r2SCAN+rVV10 run on ZnGa2O4(100) [Fd-3m] grown on RuAl(100) [Pm-3m] (remark: this method missed its lab check) finished: film material's bulk static relative permittivity normal to the interface = 10.5, optical dielectric constant of the film's bulk crystal along the film normal = 3.87
r2SCAN+rVV10 run on single-layer PtSe2 contacted by Td-MoTe2 finished: work of adhesion W_adh for rigid separation = 0.261 J m-2, interfacial separation d_int = 3.391 Å, WF of the contact = 4.778 eV, ΔE_vac on adding the sheet = 0.167 eV
r2SCAN+rVV10 with HSE06 band edges run on single-layer PtSe2 contacted by NiSi2(111) (remark: this method failed a lab check: a barrier's change between two contacts, against spectra) finished: electron Schottky barrier = 0.63 eV, hole Schottky barrier = 1.111 eV
r2SCAN+rVV10 run on GeF2(100) [P212121] grown on Ba2TiO4(10-1) [P21/c] finished: interfacial work of separation = 0.98 J m-2, shortest nearest-neighbor distance across the interface = 1.80 Å, interface dipole barrier = 0.79 eV